{"compound": "BaScAuTe₃", "space_group": "Cmcm", "system": "ε_biax = -0.8% in the (001) plane", "method": "HSE06 hybrid DFT", "calculated band gap [eV]": 0.91}